Calculated properties

Crystal & System & Functional & Remark & Result \\
\hline
Si dangling bond (backed by two Si and one O) with P in place of the Si near the interface of HfO2 on Si(001) & interface 2 (lower Si(001) face in contact with HfO$_2$), 0.6 Å into the Si & HSE06 hybrid DFT & one site in one model; not checked against measurements & passivation reaction energy (negative if exothermic) exchanging atoms with black P and Si (Fermi level at mid-gap of Si) -0.47 eV \\
Si$_4$O$_5$N$_2$ on (001) silicon & Si dangling bond (backed by three Si, a model of the Pb1 centre) with P in place of the Si near the interface, 1.1 Å on the silicon side of interface no. 2 & r2SCAN meta-GGA & one site in one model; not checked against measurements & passivation reaction energy (negative if exothermic) exchanging atoms with black P and Si (Fermi level at mid-gap of Si) -1.47 eV \\
Si dangling bond (backed by three N) with P in place of the Si near the interface of Si3N4 on the polar faces of GaN & amorphous Si$_3$N$_4$ on GaN(000$\bar{1}$) (N face), interface no. 2, 1.0 Å from the interface into the Si$_3$N$_4$ & HSE06 hybrid DFT & one site in one model; not checked against measurements & passivation reaction energy (negative if exothermic) exchanging atoms with black P and Si (Fermi level at mid-gap of GaN) 2.15 eV \\